Calculated properties

a-SiO2 (4.1 OH/nm²) bearing O-WF5* from O-H* + WF6 → O-WF5* + HF, reaction WF5* + H2 → WHF4* + HF, 1.45 nm² cell | optB88-vdW//r2SCAN+rVV10 (remark: not checked against measurements; one patch of a glass that a learned potential made; the reference surface relaxed to a lower form; the slab has a lower form) | activation barrier relative to the adsorbed state: 1.75 eV | saddle-point energy relative to the isolated reactants: 1.67 eV | reaction energy from the separated reactants to the adsorbed products: 1.31 eV | ΔE, separated reactants → separated products: 1.54 eV | ΔE_rxn (separated reactants → separated products, surface annealed): 1.46 eV | energy required to desorb the gaseous product: 0.23 eV
Si(001)-(2×1):H with non-rebonded SB steps, reaction Si2H6(g) + H* → SiH3* + SiH4(g) (exchange with a surface group; the molecule's Si atom gives one of its own H atoms to the leaving group, and takes the surface's) at a surface Si atom at a step's edge, 4.73 nm² cell | r2SCAN+rVV10 (remark: not checked against measurements) | E_a from the adsorbed state: 1.75 eV | energy of the transition state above the separated reactants: 1.46 eV | reverse activation energy from the adsorbed products: 1.79 eV | overall energy barrier including desorption (largest rise from any state to a later one): 1.75 eV